Calculated properties

| formula | symmetry | method | remark | formation energy [eV/atom] |
|---|---|---|---|---|
| Sc$_{4}$N$_{3}$ | I4/mmm, #139 | optB88-vdW | doubtful: it includes the strain energy of another functional's geometry | -1.9 |